Computed values

hydroxylated anatase TiO2(001), with 4.7 terminal OH per nm², surface Ti atom (bonded to 6 O; 1.5 Å below the adsorbate-free surface's top heavy atom) beside reacted NF3 (split into NO (with O from the slab, with no bond to the surface) and 3 × F (on Ti)), coverage 0.78 per nm² by r2SCAN+rVV10 (remark: the real surface's full reconstruction is left out; other products may be lower) => Ti-O bond length (min) 1.81 Å, maximum bond distance r$_{max}$(Ti–O) 2.09 Å